Computed values

amorphous InGaZnO4, O atom (bonded to 1 In, 1 Ga and 2 Zn; 2.39 Å from the defect) at an O vacancy holding one H (charge +1; as H on metal; the missing O was bonded to 1 In, 2 Ga and 1 Zn; nearest metals Zn at 2.0 Å, Ga at 2.2 Å, In at 2.3 Å, Zn at 3.3 Å and Ga at 3.4 Å) | DFT (r2SCAN) (remark: not checked against measurements; a learned potential made the glass; includes a lasting rearrangement of the glass; without the cell's charged background, about 0.2 eV higher per unit of positive charge; with the core hole its sign may differ) | initial-state O 1s binding energy relative to the average for oxygen in the defect-free film: 0.24 eV | initial-state contribution to the O 1s binding energy shift, referenced to the same atom with no defect present: 0.29 eV
wurtzite ZnO doped with 50% Mg on the cation sites, no applied stress, one SQS realization with cell contents Zn₂₄Mg₂₄O₄₈ | HSE06 on r²SCAN+rVV10 geometries (remark: this method missed its lab check) | theoretical band-gap energy (counting any defect levels): 3.7 eV